{"formula": "AlNa₂CsSb₂", "sg": "Ibam, #72", "xc": "r²SCAN+rVV10", "calculated least direct gap with spin-orbit coupling [eV]": 1.39}
{"formula": "In₂Pd₈S", "sg": "P4/mmm, #123", "xc": "r2SCAN", "electrons per atom (filled shells, Pd 4d)": 9.3, "band centre from the Fermi level (filled shells, Pd 4d) [eV]": -2.80, "electrons per atom (filled shells, In 5s)": 1.1, "band centre from the Fermi level (filled shells, In 5s) [eV]": -6.06, "electrons per atom (filled shells, In 5p)": 1.9, "band centre from the Fermi level (filled shells, In 5p) [eV]": -3.77}
{"formula": "Th₂FeS₅", "sg": "C2/c, #15", "xc": "r2SCAN", "shear modulus [GPa]": 35.7, "Young's modulus [GPa]": 94.4, "Poisson ratio": 0.32, "density [g/cm³]": 6.53, "hydrostatic bulk modulus [GPa]": 87.4, "universal anisotropy index": 0.72}
{"formula": "A15 iron", "xc": "r2SCAN", "absorption of a small sphere in water (400 to 700 nm) [μm²/μm³]": 14, "absorption of a small sphere in water (700 to 1350 nm) [μm²/μm³]": 5.7}
{"formula": "Sn₂Pt₉Y", "sg": "P4/mmm, #123", "xc": "r2SCAN", "interband ε2 (0.5 eV)": 20, "interband ε2 (0.75 eV)": 25, "interband ε2 (1 eV)": 30, "interband ε2 (1.25 eV)": 37, "interband ε2 (1.5 eV)": 33, "interband ε2 (2 eV)": 33}
{"formula": "Ga₂Ir₂MgCa", "sg": "P3̄m1, #164", "xc": "r2SCAN", "width of hyperbolic range [eV]": 0.00, "mean interband ε2 from 800 to 2500 nm": 26}
{"formula": "Nb₄SiBi₂", "sg": "I4/mcm, #140", "xc": "r2SCAN", "plasma frequency [eV]": 3.11, "rms Fermi velocity [×10⁵ m/s]": 3.45, "resistivity times mean free path [×10⁻¹⁶ Ω m²]": 19.3, "lowest plasma frequency [eV]": 2.55, "highest plasma frequency [eV]": 4.00, "resistivity times mean free path along best axis [×10⁻¹⁶ Ω m²]": 12.8}
{"formula": "Pt₄Pd₃W", "sg": "I4/mmm, #139", "xc": "r2SCAN", "absorption of a small sphere in water (400 to 700 nm) [μm²/μm³]": 11, "absorption of a small sphere in water (700 to 1350 nm) [μm²/μm³]": 2.6}